Calculated properties

Ba₂Bi₂O₂Se₃ in No. 12, Mg_{Bi}, 1 in every 6 substituted; DFT (r2SCAN); substitution energy: -0.70 eV
CaBiO₃ in No. 146; DD-RSH-CAM; computed largest eigenvalue gap in the neighborhood of the Fermi level: 4.034 eV; computed HOMO-LUMO energy gap ΔE_HL: 4.034 eV
CuVO₃(010) surface in No. 8, 7.8 Å thick layer; vdW-DF2 (remark: doubtful: it includes the strain energy of another functional's geometry); surface energy per unit area: 0.83 J m⁻²
CuAg₃Zn₂Zr₂Se₈ in No. 5; PET-OMat-S (machine-learned potential); transverse sound velocity v_t of the polycrystalline aggregate: 1.490 km s⁻¹; Debye temperature derived from elastic moduli: 169.1 K
Pd₃Ag₈(001) surface in No. 12, 9.8 Å thick layer; DFT-PBEsol; surface energy per unit area: 1.52 J m⁻²
HCdOF(100) surface in No. 31, 12.1 Å thick layer; hybrid DFT (HSE06); surface energy per unit area: 0.61 J m⁻²
Ta₂VRu₅ in No. 55, Hf_{V}, 1 in every 4 substituted; DFT (r2SCAN); D(E) averaged from about 0.4 eV below to about 0.4 eV above E_F: 0.519 states/eV per atom
PdAu₂Zn₂(101̄1) surface in No. 166, 10.8 Å thick layer; DFT-PBEsol; surface energy per unit area: 1.40 J m⁻²
Ag₂CdSiS₃Se in No. 8; r2SCAN+rVV10; formation energy from the elements: -0.55 eV atom⁻¹
Na₃Cu₃P₂Se₇S in No. 1; DFT-PBEsol; formation energy from the elements: -0.43 eV atom⁻¹
SrMg₆AlIn in No. 99; WC; D(E) averaged from about 0.4 eV below to about 0.4 eV above E_F: 0.414 states/eV per atom; ΔH_mix relative to SrMg₆Al₂ (P4/mmm) and SrMg₆In₂ (P4/mmm): -0.961 meV atom⁻¹
Hf₂CrSi₂(100) surface in No. 127, 12.8 Å thick layer; hybrid DFT (HSE06) (remark: doubtful); electron work function: 3.69 eV
PdTe₂O₅ in No. 15, Nb_{Te}, 1 in every 8 substituted; DFT (r2SCAN); computed largest eigenvalue gap in the neighborhood of the Fermi level: 0.660 eV; computed HOMO-LUMO energy gap ΔE_HL: 0.000 eV
Pt₅S₅Se₃Te₂ in No. 156; HSE12s; D(E) averaged from about 0.4 eV below to about 0.4 eV above E_F: 0.187 states/eV per atom
BaSrCdHg3 in R3m; DFT (r2SCAN); ρ_calc: 8.975 g cm⁻³; mean nearest-neighbour distance: 3.244 angstrom; unit-cell edge length a: 6.374 angstrom; lattice constant c: 14.81 angstrom; mean nearest-neighbour (NN) distance of mercury for a coordination number of 6: 3.151 angstrom; mean nearest-neighbour (NN) distance of cadmium for a coordination number of 6: 3.079 angstrom
NbOBr₂, substitutional vanadium impurity at the niobium site in a sheet, 1 in every 8 substituted; r2SCAN+SOC (remark: doubtful: it includes the strain energy of another functional's geometry); substitution energy: 0.90 eV
NbNiSi(100) surface in No. 129, 8.8 Å thick layer; DFT (r2SCAN); mean nearest-neighbour distance: 2.395 angstrom; film thickness measured between the outermost atomic centers: 7.387 angstrom; shortest interatomic distance: 2.273 angstrom
Cd6S5Te in C2; PET-MAD-S 1.6 (machine-learned potential); Voigt–Reuss–Hill shear modulus: 14.85 GPa; Young's modulus (Voigt–Reuss–Hill average): 40.91 GPa; Poisson's ratio from the Hill-averaged bulk and shear moduli: 0.377; longitudinal wave velocity of the polycrystalline aggregate: 3.893 km s⁻¹; transverse sound velocity v_t of the polycrystalline aggregate: 1.729 km s⁻¹; Debye temperature derived from elastic moduli: 194.1 K
Y₃Al₂ in No. 127, Hᵢ⁰, Al-rich limit, 30-atom supercell; vdW-DF2 (remark: doubtful: it includes the strain energy of another functional's geometry); energy of formation: -1.04 eV
RhCu₃Al₆(112̄0) surface in No. 156, 4.1 Å thick layer; DFT (r2SCAN); electron work function: 4.72 eV
LiAuP₂ in No. 12, Hg_{Au}, 1 in every 12 substituted; DFT (r2SCAN) (remark: doubtful); substitution energy: 0.80 eV
Ru₄Ge₃Si₃ in No. 5, Si_{Ru}⁰ (site 3 of 5), cell size N_atoms = 40; hybrid DFT (HSE06); computed largest eigenvalue gap in the neighborhood of the Fermi level: 0.231 eV; computed HOMO-LUMO energy gap ΔE_HL: 0.231 eV
Ti₁₁Sb₅ in No. 5; DFT (r2SCAN); D(E) averaged from about 0.4 eV below to about 0.4 eV above E_F: 0.945 states/eV per atom
Cu3AsSe4 in I-42m, Ta substituting for Cu (site 2 of 2), 1 in 15; HISS (remark: doubtful: the run may have ended in a false, metastable or unconverged electronic or spin state); D(E) averaged from about 0.4 eV below to about 0.4 eV above E_F: 0.187 states/eV per atom